tetragonal In₂SbP [No. 122] by r2SCAN+rVV10 => volume 29.7 Å³ per atom
Ta3Re3O [Fd-3m] by r²SCAN => volume 14.9 Å³ per atom
TaOI3 [P63/mcm] by r2SCAN+rVV10 => formation energy -1.20 eV per atom
tetragonal PdRb₂Si₅S₁₂ [No. 85] by r²SCAN => formation energy -0.91 eV per atom
orthorhombic Ga₈Ge [No. 69] by r²SCAN => formation energy 0.14 eV per atom
monoclinic Al₂Re₃Si₄ [No. 12], H in an interstitial position (Hᵢ) by GGA-PBEsol => binding energy of one added H atom -1.26 eV, volume that one added H atom takes up 5.2 Å³, change of the cell's net moment with one H atom added 0.00 μB
magnesite (MgCO₃) [No. 167], Cl in an interstitial position (Clᵢ) by the study of a defect (r2SCAN, against HSE06's band edges, with one trapped carrier's self-interaction removed) => defect's formation energy in mid-gap, under the growth that favours it 5.44 eV, mid-gap cost of interstitial Cl from its element 4.24 eV
hexagonal CuSiO₃ [No. 189] by r2SCAN+U+rVV10 => shear modulus 36 GPa, Young's modulus 93 GPa